{"compound": "Bi3AuO6", "space_group": "P2/m", "method": "PBEsol", "remark": "doubtful: two programs disagree under PBEsol", "electron effective mass [mₑ]": 1.11}
{"compound": "BaSi4O9", "space_group": "C2", "method": "mTASK", "electron effective mass [mₑ]": 0.81}